Calculated properties

reaction Ti(NH3)CpCl* → Ti(NH3)(Cp)* + Cl* on N/Ti-terminated TiN(100)
functional: rev-vdW-DF2
Ti-Cl separation at the saddle point for the dissociating bond: 3.39 Å
magnitude of the imaginary frequency at the transition state in the rigid-slab approximation: 82 cm-1
net atomic Bader charges summed over the adsorbate in the transition state: -0.04 e
change in forward activation energy on including zero-point energy: -0.02 eV